Calculated properties

When an ordered monolayer of the amine C18H39N (R-NH2 → RNH2*, R = octadecyl) on bare RuO2(110) (2.55 molecules per nm², 1 per cell) is calculated with BEEF-vdW on rev-vdW-DF2 geometries (remark: not checked against measurements; r2SCAN+rVV10's magnetism here may be an artefact), the bare-substrate work function is 5.78 eV.
We ran r2SCAN with semicore states on an In atom (bonded to 5 O at 2.07 to 2.28 Å) in amorphous indium-gallium oxide (3:1 In:Ga) (quenched sample no. 6, free of defects) (remark: such values missed their lab check, which had only other elements; a learned potential made the glass) and found that its C_Q(¹¹⁵In) is -284 MHz.
When a Ga atom (bonded to 6 O; 3.50 Å from the defect) at an O vacancy holding one H (charge +1; as H on metal; the missing O was bonded to 2 In and 2 Ga; nearest metals Ga at 1.8 Å, Ga at 2.6 Å, In at 2.7 Å, Ga at 3.5 Å and Ga at 3.5 Å) in amorphous indium-gallium oxide (2:1 In:Ga) is calculated with LAK on r2SCAN geometries (remark: such values missed their lab check; a learned potential made the glass; includes a lasting rearrangement of the glass), the ⁷¹Ga quadrupolar coupling constant C_Q is -8.8 MHz.
When the reaction Zr(NMe2)4 → Zr(NMe2)3* + NMe2* (dissociative adsorption) on bare anatase TiO2(101) (calculated in a cell of 1.16 square nanometers) is calculated with HSE06-D3(BJ)//r2SCAN+rVV10 (remark: crowded by its periodic images; the saddle covers only a later part of the step), the calculated transition-state bandgap of the thin slab with surface states included is 2.17 eV.
When the etch step (*N)2SiF2 + H2O(g) → (*N)SiF2(OH) + *NH (H2O breaking the Si-N back bond; once the site has reacted with 1 HF; the site also has a dative bond to *NH2) on β-Si3N4(0001) with 6.0 F and 6.0 NH per nm² (1.50 nm² cell) is calculated with HSE06-D3(BJ)//r2SCAN+rVV10 with a ωB97M-V cluster correction (remark: r2SCAN+rVV10 missed its lab check on barriers; a higher saddle may lie on the way; a lower path may exist; other bonds change too), the reverse barrier is 1.94 eV.
We ran transition-state theory with Eckart tunneling on PW6B95-D3(BJ)//ωB97X-D3(BJ) on the gas-phase protolysis Rh(CH2CHCH2)(CO)2 + PH3 → Rh(PH2)(CO)2 + CH3CHCH2 (remark: the same calculation in ωB97M-V missed its lab check on rates) and found that its base-10 logarithm of the limiting high-pressure rate constant k∞ in cm³ molecule⁻¹ s⁻¹ at 100 °C is -26.8, its base-10 logarithm of the limiting high-pressure rate constant k∞ in cm³ molecule⁻¹ s⁻¹ at 200 °C is -24.1, its base-10 logarithm of the limiting high-pressure rate constant k∞ in cm³ molecule⁻¹ s⁻¹ at 300 °C is -22.2 and its base-10 logarithm of the limiting high-pressure rate constant k∞ in cm³ molecule⁻¹ s⁻¹ at 400 °C is -20.9.
When (Gd + Ta)-doped rutile TiO2 (16-f.u. cell, Ti sites substituted with 1 Gd and 1 Ta) (most stable configuration found, cell and ions fully relaxed, Cm symmetry, ideal rutile axes (a ≤ b)) is calculated with GGA-PBEsol (remark: the same calculation in PBEsol on the r2SCAN+rVV10 structure missed its lab check; the rutile cell can't hold a distortion that may lower it), the electronic dielectric constant along a is 6.88, the clamped-ion permittivity along the b axis is 6.88 and the clamped-ion dielectric constant in the c direction is 7.90.
When a Zn atom (with a share of the trapped electrons; neighbours O at 1.93, 2.03 and 2.35 Å; nearest metal Zn at 2.45 Å; 1.66 Å from the defect) at an O vacancy holding one H (charge -1; as H on metal; the missing O was bonded to 1 Ga and 3 Zn; nearest metals Zn at 1.7 Å, Ga at 1.9 Å, Zn at 1.9 Å, Zn at 2.0 Å and Zn at 3.5 Å) in amorphous gallium-zinc oxide (1:2 Ga:Zn) is calculated with r²SCAN (remark: not checked against measurements; a learned potential made the glass; it may ionize in a larger cell; metals trap two of the electrons, and in HSE06 such forms are almost never as stable as charge +1; without the cell's charged background, about 0.2 eV higher per unit of positive charge; with the core hole its sign may differ), the Zn 1s XPS binding energy shift (initial-state approximation) referenced to the mean of all Zn sites in the defect-free film is 0.32 eV and the ΔEB(Zn 1s, initial state) with respect to the same site in the defect-free cell is 0.83 eV.